{"formula": "cubic ordered Cd0.75Hg0.25Te", "sg": "P-43m, No. 215", "measured": "Cd0.75Hg0.25Te (alloy, F-43m): optical gap = 1.15 eV (film, electrodeposited as x = 0.72, annealed at 300 C with Hg loss, optical absorption)", "xc": "HSE06@PBE", "theoretical smallest direct gap [eV]": 1.056}
{"formula": "cubic IrIn", "sg": "Pm-3m, No. 221", "case": "+3% biaxial strain in the (001) plane, other dimensions held", "xc": "PET-OMat-S (machine-learned potential)", "E_strain [meV/atom]": 30.78, "mean in-plane stress (negative in compression) [GPa]": 9.029}
{"formula": "WMoS3Se", "case": "nanosheet, +0.8% uniaxial strain in its plane, at right angles to a shortest lattice vector", "xc": "DFT-LDA", "electron effective mass m* [m_0]": 0.39}
{"formula": "tetragonal BaMnAsBi", "sg": "I4/mmm, No. 139", "xc": "GGA-PBE", "heat of formation [eV/atom]": -0.6}
{"formula": "monoclinic ZnC2Se2", "sg": "Pc, No. 7", "xc": "PET-OMAD-S (machine-learned potential)", "heat of formation [eV/atom]": 0.8}
{"formula": "trigonal tellurium", "sg": "P3221, No. 154", "measured": "band gap = 0.32 eV (298 K)", "xc": "r²SCAN", "theoretical E_gap [eV]": 0.5}
{"formula": "orthorhombic Ti2TaMoSi4", "sg": "Pmm2, No. 25", "xc": "GGA-PBE", "heat of formation [eV/atom]": -0.4}
{"formula": "tetragonal Co3Pt2Ni3", "sg": "P4mm, No. 99", "xc": "EAM (force field)", "single-crystal elastic constant C44 [GPa]": 93.92}